Calculated properties

| Compound | Case | Functional | Remark | Result |
|---|---|---|---|---|
| amorphous In-Ga-Zn oxide (In:Ga:Zn = 1:3:2) | Ga atom (bonded to 4 O; 2.67 Å from the defect) at interstitial H (charge +1; as a hydroxyl; nearest metals Ga at 2.4 Å, Zn at 2.6 Å, Ga at 2.7 Å, Ga at 2.9 Å and Zn at 3.0 Å) | r²SCAN | such values missed their lab check; a learned potential made the glass | ⁷¹Ga quadrupole coupling constant (C_Q) 16.1 MHz; electric-field-gradient (EFG) asymmetry η 0.08 |
| amorphous In-Ga-Zn-O (In:Ga:Zn = 1:4:1) | Ga atom (bonded to 6 O; 2.81 Å from the defect) at interstitial H (charge -1; as a hydroxyl; nearest metals Ga at 2.3 Å, Ga at 2.4 Å, Ga at 2.6 Å, Ga at 2.7 Å and Ga at 2.8 Å) | HSE06 on r2SCAN geometries | such values missed their lab check; a learned potential made the glass; metals trap two of the electrons, and in HSE06 such forms are almost never as stable as charge +1; includes a lasting rearrangement of the glass | ⁷¹Ga quadrupole coupling constant (C_Q) 4.8 MHz |
| amorphous oxide of In and Ga in the atomic ratio 1:5 | Ga atom (with a share of the trapped electrons; neighbours O at 1.89, 2.00 and 2.04 Å; nearest metal Ga at 2.83 Å; 1.51 Å from the defect) at an O vacancy (charge 0; the missing O was bonded to 4 Ga; nearest metals Ga at 1.5 Å, Ga at 2.0 Å, Ga at 2.3 Å, Ga at 2.4 Å and Ga at 3.3 Å) | r²SCAN | such values missed their lab check; a learned potential made the glass | ⁷¹Ga quadrupole coupling constant (C_Q) 26.6 MHz; electric-field-gradient (EFG) asymmetry η 0.76 |
| amorphous oxide of In and Ga in the atomic ratio 3:1 | Ga atom (bonded to 5 O at 1.82 to 2.22 Å), pristine structure from quench run 7 | HSE06 on r2SCAN geometries | such values missed their lab check; a learned potential made the glass | ⁷¹Ga quadrupole coupling constant (C_Q) 16.6 MHz |
| amorphous In-Ga-Zn-O (In:Ga:Zn = 1:3:6) | Ga atom (bonded to 5 O; to 4 O without the defect; 2.57 Å from the defect) at interstitial H (charge -1; as a hydroxyl; nearest metals Zn at 2.3 Å, Zn at 2.5 Å, Ga at 2.6 Å, Ga at 2.6 Å and Zn at 2.7 Å) | r²SCAN | such values missed their lab check; a learned potential made the glass; it may ionize in a larger cell; metals trap two of the electrons, and in HSE06 such forms are almost never as stable as charge +1 | ⁷¹Ga quadrupole coupling constant (C_Q) -14.0 MHz; electric-field-gradient (EFG) asymmetry η 0.37 |
| non-crystalline Ga2O3 | Ga atom (bonded to 4 O; 3.60 Å from the defect) at an O vacancy (charge +2; the missing O was bonded to 3 Ga; nearest metals Ga at 1.8 Å, Ga at 2.5 Å, Ga at 2.5 Å, Ga at 2.5 Å and Ga at 3.1 Å) | r²SCAN | such values missed their lab check; a learned potential made the glass; includes a lasting rearrangement of the glass; the sign means little, as η is near 1 | ⁷¹Ga quadrupole coupling constant (C_Q) 18.5 MHz; electric-field-gradient (EFG) asymmetry η 0.91 |
| amorphous In-Ga-Zn-O (In:Ga:Zn = 1:2:1) | Ga atom (bonded to 4 O; 3.88 Å from the defect) at an O vacancy holding one H (charge +1; as H on metal; the missing O was bonded to 1 In and 2 Ga; nearest metals Ga at 1.8 Å, Ga at 2.2 Å, In at 3.3 Å, In at 3.4 Å and Ga at 3.5 Å) | LAK on r2SCAN geometries | such values missed their lab check; a learned potential made the glass | ⁷¹Ga quadrupole coupling constant (C_Q) -12.8 MHz |
| amorphous In-Ga-Zn oxide (In:Ga:Zn = 2:3:1) | Ga atom (bonded to 4 O at 1.81 to 1.89 Å), defect-free, quenched sample 6 | HSE06 on r2SCAN geometries | such values missed their lab check; a learned potential made the glass | ⁷¹Ga quadrupole coupling constant (C_Q) -22.9 MHz |
| amorphous oxide of Ga and Zn in the atomic ratio 2:1 | Ga atom (bonded to 6 O; 3.63 Å from the defect) at an O vacancy (charge 0; the missing O was bonded to 2 Ga and 2 Zn; nearest metals Ga at 1.6 Å, Ga at 1.8 Å, Zn at 2.5 Å, Zn at 2.6 Å and Zn at 2.8 Å) | LAK on r2SCAN geometries | such values missed their lab check; a learned potential made the glass | ⁷¹Ga quadrupole coupling constant (C_Q) 14.9 MHz |
| amorphous oxide of Ga and Zn in the atomic ratio 5:1 | Ga atom (bonded to 5 O at 1.83 to 2.08 Å), pristine structure from quench run 3 | HSE06 on r2SCAN geometries | such values missed their lab check; a learned potential made the glass | ⁷¹Ga quadrupole coupling constant (C_Q) 24.4 MHz |
| amorphous oxide of In and Ga in the atomic ratio 2:1 | Ga atom (bonded to 5 O at 1.85 to 2.26 Å), pristine structure from quench run 5 | HSE06 on r2SCAN geometries | such values missed their lab check; a learned potential made the glass | ⁷¹Ga quadrupole coupling constant (C_Q) 15.3 MHz |
| amorphous In-Ga-Zn-O (In:Ga:Zn = 5:1:6) | Ga atom (bonded to 4 O; 2.80 Å from the defect) at interstitial H (charge -1; as a hydroxyl; nearest metals In at 2.7 Å, Zn at 2.7 Å, Ga at 2.8 Å, Zn at 2.8 Å and Zn at 3.3 Å) | HSE06 on r2SCAN geometries | such values missed their lab check; a learned potential made the glass; it may ionize in a larger cell; metals trap two of the electrons, and in HSE06 such forms are almost never as stable as charge +1 | ⁷¹Ga quadrupole coupling constant (C_Q) 18.5 MHz |
| amorphous oxide of In and Ga in the atomic ratio 1:1 | Ga atom (bonded to 5 O at 1.88 to 2.07 Å), pristine structure from quench run 8 | HSE06 on r2SCAN geometries | such values missed their lab check; a learned potential made the glass | ⁷¹Ga quadrupole coupling constant (C_Q) -22.1 MHz |
| amorphous In-Ga-Zn-O (In:Ga:Zn = 2:1:3) | Ga atom (bonded to 4 O; 3.85 Å from the defect) at an O vacancy (charge 0; the missing O was bonded to 2 In and 1 Zn; nearest metals Zn at 1.3 Å, In at 2.1 Å, In at 2.2 Å, Ga at 2.9 Å and Ga at 3.0 Å) | r²SCAN | such values missed their lab check; a learned potential made the glass | ⁷¹Ga quadrupole coupling constant (C_Q) -7.6 MHz; electric-field-gradient (EFG) asymmetry η 0.88 |
| amorphous InGaZnO4 of low density (5.24 g/cm³) | Ga atom (bonded to 4 O; 3.50 Å from the defect) at an O vacancy with one H 3.9 Å away (charge -1; as H on metal; the missing O was bonded to 2 In and 1 Ga; the metals nearest to the vacant site are In at 1.6 Å, In at 2.0 Å, In at 2.9 Å, In at 3.5 Å and Ga at 3.5 Å) | r²SCAN | such values missed their lab check; a learned potential made the glass; metals trap two of the electrons, and in HSE06 such forms are almost never as stable as charge +1 | ⁷¹Ga quadrupole coupling constant (C_Q) -16.3 MHz; electric-field-gradient (EFG) asymmetry η 0.28 |
| amorphous In-Ga-Zn-O (In:Ga:Zn = 3:2:1) | Ga atom (neighbours O at 1.83, 1.84, 2.06 and 2.30 Å; H at 1.59 Å; nearest metal Zn at 3.00 Å; 1.59 Å from the defect) at an O vacancy holding one H (charge -1; as H on metal; the missing O was bonded to 2 In and 2 Ga; nearest metals Ga at 1.6 Å, In at 2.1 Å, Ga at 2.2 Å, In at 2.8 Å and Zn at 3.4 Å) | HSE06 on r2SCAN geometries | such values missed their lab check; a learned potential made the glass; it may ionize in a larger cell; metals trap two of the electrons, and in HSE06 such forms are almost never as stable as charge +1 | ⁷¹Ga quadrupole coupling constant (C_Q) 33.1 MHz; electric-field-gradient (EFG) asymmetry η 0.53 |
| amorphous oxide of Ga and Zn in the atomic ratio 1:5 | Ga atom (bonded to 5 O; to 4 O without the defect; 3.44 Å from the defect) at an O vacancy holding two H (charge 0; as two H on metals; the missing O was bonded to 2 Ga and 1 Zn; nearest metals Ga at 1.8 Å, Zn at 2.0 Å, Ga at 2.8 Å, Zn at 3.2 Å and Zn at 3.3 Å) | HSE06 on r2SCAN geometries | such values missed their lab check; a learned potential made the glass; includes a lasting rearrangement of the glass; the sign means little, as η is near 1 | ⁷¹Ga quadrupole coupling constant (C_Q) 7.7 MHz |
| amorphous oxide of In and Ga in the atomic ratio 1:2 | Ga atom (bonded to 4 O; 3.12 Å from the defect) at interstitial H (charge -1; as a hydroxyl; nearest metals Ga at 2.4 Å, In at 2.7 Å, Ga at 2.8 Å, Ga at 3.1 Å and Ga at 3.2 Å) | r²SCAN | such values missed their lab check; a learned potential made the glass; metals trap two of the electrons, and in HSE06 such forms are almost never as stable as charge +1; includes a lasting rearrangement of the glass | ⁷¹Ga quadrupole coupling constant (C_Q) -28.8 MHz; electric-field-gradient (EFG) asymmetry η 0.84 |
| amorphous oxide of Ga and Zn in the atomic ratio 1:1 | Ga atom (bonded to 4 O; 3.19 Å from the defect) at interstitial H (charge -1; as H on metal; nearest metals Zn at 1.7 Å, Ga at 1.8 Å, Zn at 3.1 Å, Zn at 3.2 Å and Ga at 3.2 Å) | HSE06 on r2SCAN geometries | such values missed their lab check; a learned potential made the glass; usually not the lowest form at this charge | ⁷¹Ga quadrupole coupling constant (C_Q) 17.7 MHz |
| amorphous In-Ga-Zn-O (In:Ga:Zn = 3:1:1) | Ga atom (bonded to 4 O; 3.37 Å from the defect) at an O vacancy holding one H (charge +1; as H on metal; the missing O was bonded to 2 In and 1 Ga; nearest metals Ga at 1.8 Å, In at 2.1 Å, In at 2.6 Å, In at 3.2 Å and In at 3.7 Å) | LAK on r2SCAN geometries | such values missed their lab check; a learned potential made the glass | ⁷¹Ga quadrupole coupling constant (C_Q) -15.9 MHz |
| amorphous In-Ga-Zn-O (In:Ga:Zn = 1:1:4) | Ga atom (bonded to 4 O at 1.84 to 1.88 Å) (the higher in coupling of 2 such), pristine structure from quench run 6 | r²SCAN | such values missed their lab check; a learned potential made the glass | ⁷¹Ga quadrupole coupling constant (C_Q) 15.1 MHz; electric-field-gradient (EFG) asymmetry η 0.36 |
| amorphous In-Ga-Zn-O (In:Ga:Zn = 4:1:1) | Ga atom (bonded to 4 O at 1.83 to 1.86 Å), pristine structure from quench run 7 | r²SCAN | such values missed their lab check; a learned potential made the glass | ⁷¹Ga quadrupole coupling constant (C_Q) 6.8 MHz; electric-field-gradient (EFG) asymmetry η 0.80 |
| amorphous oxide of Ga and Zn in the atomic ratio 1:2 | Ga atom (bonded to 4 O; 2.38 Å from the defect) at interstitial H (charge +1; as a hydroxyl; nearest metals Ga at 2.4 Å, Zn at 2.5 Å, Zn at 2.5 Å, Zn at 2.7 Å and Zn at 2.7 Å) | LAK on r2SCAN geometries | such values missed their lab check; a learned potential made the glass; includes a lasting rearrangement of the glass | ⁷¹Ga quadrupole coupling constant (C_Q) 14.3 MHz |